Compound & Symmetry & Case & experimental value & Theory & Result \\
\hline
IrTeBr & P3m1 & - & - & r²SCAN0 & computed min. direct gap 3.160 eV \\
Ga1 In1 O4 Zn1 & R3m, #160 & pressure: 2.5 GPa & Ga1 In1 O4 Zn1 (R-3m) at ambient pressure: band gap = 3.5 eV (single crystal) & r²SCAN+D3(BJ)-ATM & computed min. direct gap 1.841 eV \\
AsF4 & P1 & at 1.5 GPa & - & SOGGA & computed min. direct gap 4.540 eV \\
Cd1 Pb4 S1 Te4 & R$\bar{3}$m, #166 & uniaxially strained by +3% along [1$\bar{1}$00] & - & DFT-HSE06 & computed min. direct gap 1.066 eV; strain energy per atom 3.337 meV/atom; applied uniaxial stress (σ > 0 for tension) 1.063 GPa \\
cubic Ca$_{2}$Si & - & - & Ca2Si (Pnma): band gap = 0.9 eV (298 K) & rMGGAC & computed min. direct gap 0.964 eV \\
K2AlInO4 & P2/m & on the lattice of K2ScInO4 & - & r²SCAN+D3(BJ) & computed min. direct gap 3.168 eV \\
B1 Ba1 Br1 O3 Pb1 & P3, #143 & (0001) biaxial strain, ε$_{∥}$ = +2.4%, ε$_{⊥}$ = 0 & - & DFT-HSE06 & computed min. direct gap 5.249 eV \\
Ga3AlP2As2 & R3m & +3% biaxial strain in the (11-20) plane & - & mTASK & computed min. direct gap 1.781 eV \\
delafossite YCuO$_{2}$ & R$\bar{3}$m, #166 & +2% axial strain along [11$\bar{2}$0] at fixed cross-section & - & DFT-HSE06 & computed min. direct gap 4.002 eV \\
Ag2 As1 O8 P1 Sr2 & Amm2, #38 & uniaxially strained by +1% along [010] & - & DFT-r2SCAN & computed min. direct gap 2.998 eV \\
Ca2SnSe2S & Imm2 & +1.5% biaxial strain in the (001) plane & - & DFT-HSE06 & computed min. direct gap 1.873 eV \\
In2AlGaB2N6 & P1 & at 1.5 GPa & - & GLLB-SC & computed min. direct gap 3.296 eV \\
S1 Se2 Sr3 & P$\bar{3}$m1, #164 & uniaxially strained by +1% along [1$\bar{1}$00] & - & HISS & computed min. direct gap 4.100 eV; strain energy per atom 0.650 meV/atom; applied uniaxial stress (σ > 0 for tension) 0.707 GPa \\
Ba2 S4 Sr1 Zn1 & P2/m, #10 & - & - & evGW@r²SCAN & computed min. direct gap 3.188 eV \\
Ba1 Cu1 La1 S2 Se1 & Cmcm, #63 & - & - & TM & computed min. direct gap 1.413 eV \\
chalcopyrite GaAlN$_{2}$ & - & - & - & DFT (LDA) & computed min. direct gap 3.017 eV \\